When Bi2ICl (space group C2/m) is calculated with r²SCAN+rVV10, the conduction-band effective mass is 0.23 m₀. When Rb2CuScBr6 (space group Fm-3m) is calculated with r2SCAN, the ε_inf is 4.04, the lowest optic-mode frequency ω_opt,min is -17 cm^-1 and the highest Γ-point phonon frequency including LO–TO splitting is 270 cm^-1.